Relaxed structures from a DFT study of these cases:
- Mo(CO)6 adsorbed on a full inhibitor layer of butanal (bound by butanal → C4H7O* + ½ H2; 5.6 per nm²) on bare TiN(100)
- the reaction Mo(CO)6 → Mo(CO)5* + CO* at a full inhibitor layer of butanal (bound by butanal → C4H7O* + ½ H2; 5.6 per nm²) on bare TiN(100)
- the reaction [C4H7O]* + Mo(CO)6 → [C4H7O]Mo(CO)5* + CO at a full inhibitor layer of butanal (bound by butanal → C4H7O* + ½ H2; 5.6 per nm²) on bare TiN(100)
- Mo(CO)6 adsorbed on a full inhibitor layer of butanal (bound by butanal → C4H7O* + ½ H2; 5.6 per nm²), less one molecule per cell, on bare TiN(100)
- the reaction Mo(CO)6 → Mo(CO)5* + CO* at a full inhibitor layer of butanal (bound by butanal → C4H7O* + ½ H2; 5.6 per nm²), less one molecule per cell, on bare TiN(100)
- the reaction [C4H7O]* + Mo(CO)6 → [C4H7O]Mo(CO)5* + CO at a full inhibitor layer of butanal (bound by butanal → C4H7O* + ½ H2; 5.6 per nm²), less one molecule per cell, on bare TiN(100)

They can include metastable forms and reference structures, such as a clean host or a free molecule. Learned potentials proposed many of the starting structures, and made any amorphous part.

A slab (C42H63MoN80O15Ti80), relaxed in r2SCAN+rVV10 with the first 80 atoms held:
281
Lattice="13.3585 0 0 0 13.3585 0 0 0 30" pbc="T T F"
N 0 0 6
N 6.679 0 6
Ti 4.676 0.668 6
Ti 11.355 0.668 6
N 2.672 1.336 6
N 9.351 1.336 6
Ti 0.668 2.004 6
Ti 7.347 2.004 6
N 5.343 2.672 6
N 12.023 2.672 6
Ti 3.34 3.34 6
Ti 10.019 3.34 6
N 1.336 4.008 6
N 8.015 4.008 6
Ti 6.011 4.676 6
Ti 12.691 4.676 6
N 4.008 5.343 6
N 10.687 5.343 6
Ti 2.004 6.011 6
Ti 8.683 6.011 6
N 0 6.679 6
N 6.679 6.679 6
Ti 4.676 7.347 6
Ti 11.355 7.347 6
N 2.672 8.015 6
N 9.351 8.015 6
Ti 0.668 8.683 6
Ti 7.347 8.683 6
N 5.343 9.351 6
N 12.023 9.351 6
Ti 3.34 10.019 6
Ti 10.019 10.019 6
N 1.336 10.687 6
N 8.015 10.687 6
Ti 6.011 11.355 6
Ti 12.691 11.355 6
N 4.008 12.023 6
N 10.687 12.023 6
Ti 2.004 12.691 6
Ti 8.683 12.691 6
Ti 0 0 8.112
Ti 6.679 0 8.112
N 4.676 0.668 8.112
N 11.355 0.668 8.112
Ti 2.672 1.336 8.112
Ti 9.351 1.336 8.112
N 0.668 2.004 8.112
N 7.347 2.004 8.112
Ti 5.343 2.672 8.112
Ti 12.023 2.672 8.112
N 3.34 3.34 8.112
N 10.019 3.34 8.112
Ti 1.336 4.008 8.112
Ti 8.015 4.008 8.112
N 6.011 4.676 8.112
N 12.691 4.676 8.112
Ti 4.008 5.343 8.112
Ti 10.687 5.343 8.112
N 2.004 6.011 8.112
N 8.683 6.011 8.112
Ti 0 6.679 8.112
Ti 6.679 6.679 8.112
N 4.676 7.347 8.112
N 11.355 7.347 8.112
Ti 2.672 8.015 8.112
Ti 9.351 8.015 8.112
N 0.668 8.683 8.112
N 7.347 8.683 8.112
Ti 5.343 9.351 8.112
Ti 12.023 9.351 8.112
N 3.34 10.019 8.112
N 10.019 10.019 8.112
Ti 1.336 10.687 8.112
Ti 8.015 10.687 8.112
N 6.011 11.355 8.112
N 12.691 11.355 8.112
Ti 4.008 12.023 8.112
Ti 10.687 12.023 8.112
N 2.004 12.691 8.112
N 8.683 12.691 8.112
N 6.682 -0.001 10.237
Ti 4.674 0.643 10.218
Ti 11.385 0.665 10.219
N 2.673 1.337 10.227
N 9.356 1.334 10.241
Ti 0.664 1.988 10.226
Ti 7.346 2.031 10.213
N 5.339 2.661 10.223
N 12.02 2.677 10.234
Ti 3.349 3.355 10.216
Ti 10.006 3.374 10.204
N 1.33 4.007 10.25
Ti 6.017 4.662 10.24
Ti 12.674 4.689 10.218
Ti 8.698 6.015 10.235
N -0.001 6.683 10.241
N 6.686 6.683 10.232
Ti 4.673 7.339 10.236
Ti 11.327 7.36 10.234
N 2.67 8.018 10.248
Ti 0.65 8.685 10.225
Ti 7.363 8.707 10.245
Ti 3.37 10.024 10.226
Ti 10.019 9.993 10.237
N 1.339 10.681 10.235
Ti 6.006 11.335 10.227
Ti 12.683 11.36 10.225
N 10.682 12.019 10.241
Ti 1.996 12.687 10.218
Ti 8.67 12.656 10.219
N 8.016 4.015 10.264
N 4.015 5.34 10.272
N 10.689 5.353 10.264
Ti 2.029 6.01 10.251
N 9.343 8.014 10.281
N 5.352 9.34 10.275
N 12.019 9.352 10.272
N 8.016 10.686 10.277
N 4.008 12.02 10.26
N 0.004 13.355 10.264
Ti 6.674 0.006 12.219
Ti 2.668 1.336 12.205
Ti 9.351 1.345 12.222
Ti 12.032 2.669 12.218
Ti 0.015 6.685 12.225
Ti 1.327 10.689 12.212
Ti 10.693 12.043 12.226
N 4.671 0.661 12.292
N 11.349 0.676 12.346
N 0.667 2.01 12.344
N 7.351 1.99 12.308
Ti 5.345 2.676 12.284
N 3.318 3.319 12.294
N 10.039 3.328 12.298
Ti 1.333 4.026 12.285
N 6.028 4.659 12.311
N 12.703 4.675 12.307
N 8.684 6.006 12.292
Ti 6.65 6.646 12.255
N 4.671 7.31 12.289
N 11.364 7.354 12.311
Ti 2.691 7.992 12.32
N 0.673 8.692 12.332
N 7.338 8.687 12.337
N 3.328 10.042 12.275
N 10.013 10.039 12.313
N 6.005 11.366 12.32
N 12.696 11.368 12.312
N 2.005 12.691 12.309
N 8.692 12.722 12.332
Ti 3.992 5.287 12.397
N 2.001 6.009 12.388
Ti 5.356 9.355 12.445
Ti 8.045 3.992 12.499
Ti 10.691 5.34 12.519
Ti 0.006 0.01 12.554
Ti 9.334 8.016 12.587
Ti 12.021 9.358 12.565
Ti 8.02 10.717 12.576
Ti 3.997 12.042 12.563
O 5.012 9.152 14.35
O 0.059 0.071 14.394
O 8.216 3.912 14.354
O 10.841 5.389 14.353
O 6.531 6.518 14.433
O 9.255 7.99 14.433
O 11.943 9.431 14.371
O 7.939 10.877 14.392
O 3.926 12.102 14.403
H 9.071 1.426 14.553
O 4.239 4.713 14.582
H 3.425 6.99 14.625
H 5.646 0.401 14.741
H 6.864 1.682 14.706
H 3.817 2.043 14.718
C 4.854 2.375 14.727
C 5.112 3.715 14.733
O 1.237 4.267 14.686
H 0.799 7.798 14.729
C 3.761 9.069 14.731
C 2.961 7.961 14.765
H 6.149 4.011 14.902
H 11.989 6.982 14.946
H 3.322 10.016 15.037
C 5.912 1.385 15.144
H 13.108 1.913 15.254
C 11.57 6.023 15.268
H 7.625 8.797 15.349
H 6.31 11.746 15.285
C 9.244 2.063 15.428
C 8.811 3.333 15.389
C 1.611 7.998 15.441
H 11.768 11.811 15.426
C 13.324 0.862 15.465
C 6.554 6.293 15.549
C 8.503 8.175 15.515
H 1.186 10.148 15.512
C 7.285 11.294 15.481
H 2.587 13.187 15.53
C 1.898 4.617 15.571
C 11.553 9.742 15.606
C 3.35 12.405 15.574
C 11.503 10.988 16.088
H 1.57 7.17 16.153
H 11.314 8.873 16.217
C 1.306 9.288 16.18
H 8.893 3.977 16.266
H 10.837 1.082 16.465
C 11.756 5.561 16.509
C 9.782 1.343 16.622
C 0.117 0.393 16.71
H 9.267 0.374 16.681
C 6.119 1.263 16.651
C 8.705 7.625 16.727
H 0.376 9.201 16.738
H 4.389 10.995 16.715
C 7.742 11.104 16.726
C 3.636 11.781 16.726
H 6.942 0.576 16.846
H 11.268 4.627 16.773
H 8.693 10.592 16.838
H 0.34 12.692 16.796
Mo 3.471 4.819 16.867
H 9.569 6.983 16.882
H 2.108 9.521 16.88
H 6.383 2.23 17.077
H 5.23 0.884 17.151
H 12.225 2.846 17.154
C 3.197 2.871 17.235
C 3.837 6.828 17.238
H 12.882 7.224 17.202
H 0.591 3.131 17.32
C 12.587 6.23 17.55
H 6.869 8.391 17.469
C 11.216 11.312 17.52
O 3.023 1.809 17.641
H 10.264 11.852 17.597
H 0.161 5.667 17.687
O 4.046 7.834 17.745
H 6.093 12.04 17.67
C 13.088 2.657 17.791
C 5.248 4.578 17.823
C 7.7 7.773 17.829
C 9.617 2.079 17.945
H 11.965 12.03 17.866
H 2.258 12.899 17.876
C 13.307 1.167 17.974
H 10.145 3.034 17.954
H 7.269 6.786 18.027
C 6.969 11.456 17.952
C 2.924 12.05 18.012
H 10.489 9.361 18.148
H 8.565 2.285 18.154
H 2.284 11.19 18.25
O 6.22 4.388 18.4
H 6.582 10.534 18.406
H 12.457 0.744 18.528
H 12.195 9.637 18.487
C 11.212 10.115 18.459
H 0.815 0.997 18.623
C 2.533 4.985 18.567
H 8.128 13.167 18.639
H 12.918 3.151 18.749
H 10.014 1.48 18.766
H 11.009 6.974 18.841
C 11.89 6.335 18.904
C 7.768 12.207 19.015
H 8.553 9.354 19.067
H 4.472 13.173 19.054
C 8.214 8.324 19.157
C 3.836 12.301 19.213
H 11.565 5.351 19.251
H 8.638 11.632 19.339
H 4.482 11.442 19.406
H 9.046 7.73 19.54
H 10.958 10.417 19.477
O 1.968 5.084 19.57
H 12.56 6.749 19.659
H 7.419 8.298 19.906
H 7.152 12.402 19.895
H 3.241 12.48 20.11

A slab (C41H63MoN80O14Ti80), relaxed in r2SCAN+rVV10 with the first 80 atoms held:
279
Lattice="13.3585 0 0 0 13.3585 0 0 0 30" pbc="T T F"
N 0 0 6
N 6.679 0 6
Ti 4.676 0.668 6
Ti 11.355 0.668 6
N 2.672 1.336 6
N 9.351 1.336 6
Ti 0.668 2.004 6
Ti 7.347 2.004 6
N 5.343 2.672 6
N 12.023 2.672 6
Ti 3.34 3.34 6
Ti 10.019 3.34 6
N 1.336 4.008 6
N 8.015 4.008 6
Ti 6.011 4.676 6
Ti 12.691 4.676 6
N 4.008 5.343 6
N 10.687 5.343 6
Ti 2.004 6.011 6
Ti 8.683 6.011 6
N 0 6.679 6
N 6.679 6.679 6
Ti 4.676 7.347 6
Ti 11.355 7.347 6
N 2.672 8.015 6
N 9.351 8.015 6
Ti 0.668 8.683 6
Ti 7.347 8.683 6
N 5.343 9.351 6
N 12.023 9.351 6
Ti 3.34 10.019 6
Ti 10.019 10.019 6
N 1.336 10.687 6
N 8.015 10.687 6
Ti 6.011 11.355 6
Ti 12.691 11.355 6
N 4.008 12.023 6
N 10.687 12.023 6
Ti 2.004 12.691 6
Ti 8.683 12.691 6
Ti 0 0 8.112
Ti 6.679 0 8.112
N 4.676 0.668 8.112
N 11.355 0.668 8.112
Ti 2.672 1.336 8.112
Ti 9.351 1.336 8.112
N 0.668 2.004 8.112
N 7.347 2.004 8.112
Ti 5.343 2.672 8.112
Ti 12.023 2.672 8.112
N 3.34 3.34 8.112
N 10.019 3.34 8.112
Ti 1.336 4.008 8.112
Ti 8.015 4.008 8.112
N 6.011 4.676 8.112
N 12.691 4.676 8.112
Ti 4.008 5.343 8.112
Ti 10.687 5.343 8.112
N 2.004 6.011 8.112
N 8.683 6.011 8.112
Ti 0 6.679 8.112
Ti 6.679 6.679 8.112
N 4.676 7.347 8.112
N 11.355 7.347 8.112
Ti 2.672 8.015 8.112
Ti 9.351 8.015 8.112
N 0.668 8.683 8.112
N 7.347 8.683 8.112
Ti 5.343 9.351 8.112
Ti 12.023 9.351 8.112
N 3.34 10.019 8.112
N 10.019 10.019 8.112
Ti 1.336 10.687 8.112
Ti 8.015 10.687 8.112
N 6.011 11.355 8.112
N 12.691 11.355 8.112
Ti 4.008 12.023 8.112
Ti 10.687 12.023 8.112
N 2.004 12.691 8.112
N 8.683 12.691 8.112
N 6.681 0.001 10.24
Ti 4.675 0.65 10.224
Ti 11.385 0.664 10.218
N 2.674 1.339 10.23
N 9.355 1.333 10.241
Ti 0.665 1.987 10.227
Ti 7.345 2.036 10.216
N 5.338 2.662 10.23
N 12.02 2.676 10.234
Ti 3.352 3.359 10.223
Ti 10.005 3.371 10.204
N 1.331 4.006 10.249
Ti 6.012 4.654 10.243
Ti 12.674 4.688 10.216
Ti 8.707 6.002 10.223
N 0.002 6.682 10.239
Ti 4.662 7.341 10.232
Ti 11.335 7.359 10.224
N 2.669 8.018 10.249
Ti 0.654 8.685 10.225
Ti 7.359 8.719 10.23
Ti 3.371 10.024 10.226
Ti 10.024 10 10.225
N 1.34 10.681 10.235
Ti 6.002 11.337 10.227
Ti 12.684 11.359 10.222
N 10.682 12.022 10.239
Ti 1.996 12.687 10.219
Ti 8.666 12.656 10.22
N 8.015 4.013 10.265
N 4.017 5.341 10.28
N 10.691 5.351 10.262
Ti 2.032 6.007 10.255
N 6.685 6.682 10.252
N 9.343 8.014 10.265
N 5.349 9.34 10.274
N 12.022 9.352 10.268
N 8.015 10.689 10.273
N 4.007 12.023 10.261
N 0.004 13.355 10.263
Ti 6.673 0.006 12.222
Ti 2.667 1.337 12.209
Ti 9.349 1.344 12.22
Ti 12.033 2.666 12.217
Ti 0.013 6.688 12.222
Ti 6.666 6.656 12.231
Ti 1.326 10.687 12.213
Ti 10.69 12.039 12.223
N 4.669 0.665 12.3
N 11.348 0.675 12.343
N 0.666 2.007 12.348
N 7.351 1.99 12.313
Ti 5.35 2.686 12.3
N 3.321 3.325 12.305
N 10.042 3.327 12.296
Ti 1.333 4.027 12.286
N 6.038 4.677 12.338
N 12.703 4.674 12.3
N 8.676 5.999 12.283
N 4.684 7.309 12.301
N 11.369 7.352 12.3
Ti 2.688 7.99 12.32
N 0.672 8.693 12.335
N 7.329 8.682 12.313
N 3.327 10.042 12.271
N 10.015 10.043 12.295
N 6.003 11.366 12.322
N 12.694 11.363 12.311
N 2.003 12.691 12.309
N 8.689 12.719 12.337
Ti 3.998 5.299 12.42
N 2.003 6.01 12.39
Ti 8.047 3.999 12.524
Ti 10.696 5.333 12.522
Ti 9.362 8.022 12.496
Ti 5.35 9.349 12.454
Ti 0.003 0.005 12.553
Ti 12.021 9.36 12.566
Ti 8.016 10.709 12.569
Ti 3.997 12.042 12.566
O 10.84 5.381 14.349
O 9.204 7.942 14.319
O 0.028 0.033 14.394
O 8.237 3.88 14.365
O 4.978 9.141 14.35
O 11.872 9.413 14.368
O 7.919 10.804 14.383
O 3.907 12.096 14.402
H 9.119 1.4 14.548
O 1.17 4.244 14.643
O 4.233 4.767 14.618
H 5.637 0.464 14.716
H 3.851 2.134 14.711
C 4.892 2.452 14.748
H 3.43 6.96 14.687
H 0.793 7.675 14.681
C 3.719 9.049 14.717
H 6.888 1.71 14.782
C 5.136 3.799 14.781
C 2.944 7.926 14.785
H 7.35 8.547 14.949
H 6.159 4.138 14.961
H 11.886 7.02 15
H 3.258 9.999 14.97
C 8.159 7.845 15.145
C 5.912 1.425 15.17
H 13.064 1.872 15.253
C 11.483 6.05 15.304
H 1.065 10.095 15.294
H 6.347 11.758 15.294
C 9.222 2.014 15.449
C 8.783 3.283 15.414
C 1.567 7.964 15.408
C 13.246 0.815 15.466
C 1.812 4.582 15.547
C 7.252 11.174 15.479
H 11.699 11.742 15.501
H 2.52 13.149 15.502
C 11.373 9.684 15.576
C 3.289 12.376 15.559
C 1.183 9.291 16.031
H 11.035 8.803 16.118
C 11.339 10.911 16.106
C 8.071 6.986 16.167
H 1.513 7.188 16.178
H 8.809 3.901 16.312
H 8.888 6.298 16.367
H 10.726 0.959 16.536
C 11.605 5.599 16.558
H 0.231 9.212 16.551
H 9.123 0.309 16.674
C 13.319 0.34 16.716
C 6.043 1.227 16.678
C 9.677 1.258 16.655
H 6.213 7.81 16.744
H 1.943 9.607 16.745
C 7.614 10.809 16.715
H 4.311 10.956 16.694
C 3.552 11.735 16.707
H 11.144 4.644 16.794
H 8.492 10.178 16.818
H 0.154 12.634 16.818
H 6.819 0.488 16.886
Mo 3.321 4.738 16.905
H 6.305 6.07 16.911
H 5.113 0.871 17.118
C 3.032 2.772 17.145
H 12.052 2.788 17.086
C 6.876 6.996 17.055
H 6.33 2.16 17.161
H 0.409 3.091 17.289
H 12.6 7.317 17.315
C 3.594 6.746 17.356
O 2.828 1.691 17.477
C 10.951 11.198 17.522
H 10.022 11.78 17.544
H 6.009 11.821 17.647
C 12.899 2.617 17.749
C 12.304 6.32 17.657
H 2.118 12.796 17.847
H 13.231 5.795 17.915
O 3.698 7.756 17.886
C 6.828 11.16 17.932
H 11.709 11.864 17.95
C 13.126 1.132 17.965
C 9.484 1.976 17.985
H 10.039 2.915 18.029
C 4.995 4.4 18.018
C 2.824 11.98 17.989
H 10.017 9.305 18.082
H 8.431 2.205 18.161
H 2.226 11.093 18.237
H 6.36 10.249 18.334
H 11.742 9.393 18.424
C 10.816 9.973 18.415
H 12.272 0.712 18.515
C 7.23 7.137 18.534
H 0.628 0.98 18.627
C 2.289 4.818 18.552
H 12.704 3.129 18.692
O 5.866 4.114 18.706
H 10.521 6.969 18.717
H 7.77 8.07 18.712
H 8.087 12.753 18.711
H 9.835 1.351 18.808
H 7.867 6.314 18.866
C 11.444 6.423 18.917
C 7.639 11.816 19.049
H 4.347 13.163 19.004
H 6.334 7.139 19.16
C 3.73 12.281 19.184
H 11.17 5.427 19.275
H 10.595 10.265 19.443
H 8.444 11.163 19.391
H 4.394 11.442 19.396
O 1.683 4.869 19.533
H 11.978 6.929 19.723
H 7.002 12.04 19.907
H 3.131 12.467 20.077
